triclinic lithium titanyl phosphate was studied in r²SCAN, where its theoretical least direct gap equals 3.66 eV.
Within r²SCAN, the 193Ir Mössbauer spectrum of Y3Ir2Si4 in C2/m is found to have an isomer shift against Ir metal (Ir) of 1.08 mm/s.
Within r2SCAN+rVV10, Hg₄CdS₅ in #156 is found to have a shear modulus of 13.7 GPa, a Young's modulus of 38.2 GPa, a Poisson ratio of 0.40, a density of 7.00 g/cm³, a hydrostatic bulk modulus of 61.8 GPa and a universal anisotropy index of 0.31.
Within r2SCAN+U, InTaVO₆ in #15 is found to have an elastic constant (C46) of 4.2 GPa.